Formula & Symmetry & System & Functional & B_0 [GPa] & measured \\
\hline
scandium aluminum silicide (ScAlSi) & Cmcm, #63 & - & r2SCAN meta-GGA & 104 & - \\
potassium molybdenum oxide (KMoO3) & Pm-3m, #221 & - & DFT (PBE) & 187 & - \\
As1 Br1 Na1 Y1 & P4/mmm, #123 & - & r2SCAN meta-GGA & 44 & - \\
lithium lutetium tin germanide (Li3Lu3SnGe2) & P-62m, #189 & - & r2SCAN meta-GGA & 65 & - \\
lead palladium fluoride (PbPdF6) & R-3m, #166 & - & r2SCAN meta-GGA & 68 & - \\
Au3 S3 Sb1 & R3c, #161 & - & r2SCAN meta-GGA & 32 & - \\
Cl1 I1 O4 Ta2 & C2/m, #12 & - & r2SCAN+rVV10 & 60 & - \\
europium tantalum oxide (Eu2Ta5O9) & P4/mmm, #123 & - & r2SCAN meta-GGA & 216 & - \\
delafossite AgCoO2 & R-3m, #166 & - & r2SCAN+rVV10 & 195 & - \\
spinel Co2SiO4 & - & - & r2SCAN+U & 211 & bulk modulus 210 GPa (γ (spinel), isothermal) \\
thallium mercury titanium telluride (Tl2HgTiTe4) & I-42m, #121 & - & r2SCAN+rVV10 & 28 & - \\
TiFeCoGe & P4/nmm & no spin & r2SCAN meta-GGA & 225 & - \\